Ga7AlP8 in F-43m, Ga 2p core level, reference: gallium, in space group 64 by r2SCAN => VBM-referenced binding energy (BE) 1116.43 eV, XPS binding energy shift 0.03 eV, initial-state contribution to the core-level shift -0.65 eV, core-level shift due to final-state effects 0.68 eV
orthorhombic Cu₂SiS₃ in Cmc2₁, no. 36, Si 2p core level, reference: silicon, in space group 227 by r2SCAN => VBM-referenced binding energy (BE) 101.33 eV, XPS binding energy shift 2.54 eV, initial-state contribution to the core-level shift 2.32 eV, core-level shift due to final-state effects 0.22 eV
monoclinic CdCu₂GeSe₂S₂ in C2, no. 5, Se 3d5/2 core level by HSE06 => VBM-referenced binding energy (BE) 53.25 eV
2H-MoTe₂ in P6₃/mmc, no. 194, Te 3d core level, reference: NiTe2, in space group 164 by r2SCAN => VBM-referenced binding energy (BE) 572.47 eV, XPS binding energy shift -0.15 eV, initial-state contribution to the core-level shift -0.80 eV, core-level shift due to final-state effects 0.65 eV